Computed values

When BeFHO [Pmn2_1, #31] is calculated with r2SCAN meta-GGA, the average volume per atom is 8 Å³ per atom.
When CuLaPb3 [Pm-3m, #221] is calculated with r2SCAN meta-GGA, the average volume per atom is 29 Å³ per atom.